Calculated properties

tin impurity occupying silicon site 2 in plane 2, surrounded by 4 Si, at an amorphous Ti0.33Si0.67 contact on silicon (sample 4) by r²SCAN (VASP, unrelaxed) => segregation energy from the bulk -0.04 eV, shift of the electron barrier -0.013 eV
indium impurity occupying silicon site 4 in plane 3, surrounded by 4 Si, at an amorphous Ti0.33Si0.67 contact on silicon (sample 2) by r²SCAN (VASP, relaxed, k points: 4, spin orbit: False) => segregation energy from the bulk -0.87 eV, shift of the electron barrier 0.295 eV, volume added by the dopant 4.04 Å³
P for Si in the film (site 8, with 4 Ti and 5 Si as neighbours) at a contact of amorphous Ti0.50Si0.50 on Si, wide sample 4 by HSE06 (VASP, unrelaxed) => segregation energy from the bulk -0.35 eV, shift of the electron barrier 0.006 eV
Ga for Si in plane 3 (site 3, with 4 Si as neighbours) at a contact of amorphous Ni0.50Si0.50 on Si, sample 4 by r²SCAN (VASP, unrelaxed, k points: 8) => segregation energy from the bulk -0.24 eV, shift of the electron barrier 0.230 eV